DFT results

According to GGA-PBEsol, Sn₃BeZr₅ (P6₃/mcm, no. 193) has a magnetic moment of 0.00 μB/atom.